* O5Ta2 in Cmmm: optB88-vdW energy relative to the Pmmn structure 0.00 meV/atom